Relaxed structures from a DFT study of a free-standing (110) film of 10 cation layers cut from rock salt (Fm-3m) MgO; 2×2 cell, with 5 H2O taken up on each face per 50 Å² cell

They can include metastable forms, forms that only their symmetry keeps from distorting, and reference structures, such as a clean host or a free molecule. Many lattices were held, and may come from another functional. Learned potentials proposed many of the starting structures, and made any amorphous part.

A film (20 H, 40 Mg and 50 O atoms), relaxed in r2SCAN+rVV10:
110
Lattice="5.9211 0 0 0 8.3737 0 0 0 32.6" pbc="T T F"
O 4.174 8.274 7.006
H 5.031 7.817 7.066
H 3.559 7.537 7.262
H 5.92 2.006 7.391
H 3.21 1.839 7.511
H 0.082 5.848 7.47
H 2.909 5.524 7.585
O 2.97 6.244 8.215
O 0.034 6.42 8.237
O 0.092 2.18 8.325
O 3.07 2.368 8.301
H 4.336 0.042 8.754
H 1.146 8.344 8.806
H 1.11 4.043 8.856
H 4.046 4.007 8.879
Mg 1.584 2.084 9.567
Mg 4.522 2.084 9.607
Mg 1.504 6.268 9.576
Mg 4.462 6.265 9.562
O 1.461 8.37 9.721
O 4.42 8.367 9.738
O 1.429 4.206 9.756
O 4.401 4.214 9.761
O 2.956 2.089 11.13
O 5.919 2.091 11.131
O 2.939 6.283 11.114
O 5.902 6.28 11.116
Mg 2.953 8.368 11.128
Mg 5.906 8.371 11.136
Mg 2.937 4.186 11.151
Mg 5.894 4.182 11.151
Mg 1.467 2.09 12.59
Mg 4.428 2.09 12.596
O 1.464 4.187 12.601
O 4.423 4.187 12.604
Mg 1.462 6.281 12.587
Mg 4.423 6.281 12.586
O 1.468 8.371 12.59
O 4.427 8.371 12.595
O 2.945 2.092 14.082
O 5.906 2.091 14.082
Mg 2.944 4.186 14.086
Mg 5.905 4.186 14.086
O 2.944 6.28 14.077
O 5.905 6.28 14.078
Mg 2.946 8.372 14.08
Mg 5.906 8.372 14.081
Mg 1.464 2.092 15.559
Mg 4.424 2.092 15.56
O 1.464 4.186 15.562
O 4.425 4.185 15.562
Mg 1.464 6.279 15.557
Mg 4.424 6.279 15.556
O 1.465 8.372 15.558
O 4.425 8.372 15.559
O 2.945 2.092 17.042
O 5.906 2.092 17.043
Mg 2.945 4.185 17.044
Mg 5.906 4.185 17.044
O 2.945 6.279 17.039
O 5.906 6.279 17.039
Mg 2.945 8.373 17.041
Mg 5.906 8.373 17.042
Mg 1.466 2.092 18.521
Mg 4.427 2.092 18.52
O 1.464 4.185 18.523
O 4.425 4.184 18.523
Mg 1.465 6.278 18.515
Mg 4.426 6.278 18.515
O 1.466 8.373 18.52
O 4.427 8.373 18.519
Mg 2.948 0.001 20.005
Mg 5.908 0.001 20.011
O 2.948 2.093 20.006
O 5.91 2.093 20.011
Mg 2.943 4.183 20.015
Mg 5.903 4.183 20.014
O 2.945 6.277 19.997
O 5.907 6.277 20
O 1.476 0.002 21.472
O 4.439 -0.001 21.47
Mg 1.474 2.095 21.473
Mg 4.427 2.093 21.465
O 1.46 4.181 21.486
O 4.423 4.184 21.485
Mg 1.458 6.278 21.451
Mg 4.416 6.282 21.451
O 2.923 6.249 22.84
O 5.871 6.257 22.845
O 2.942 2.096 22.863
O 5.903 2.093 22.881
Mg 0.105 0.006 23.035
Mg 3.043 0.006 22.995
Mg 0.027 4.196 23.025
Mg 2.985 4.199 23.039
H 5.548 6.422 23.744
H 2.568 6.456 23.723
H 2.857 2.048 23.848
H 5.59 2.124 23.796
O 1.591 8.097 24.301
O 4.534 8.276 24.278
O 4.478 4.042 24.363
O 1.492 4.219 24.386
H 1.43 4.939 25.016
H 1.731 0.25 25.091
H 4.527 4.616 25.13
H 4.44 0.082 25.211
H 2.084 2.926 25.34
H 3.556 2.65 25.53
O 2.701 2.191 25.594
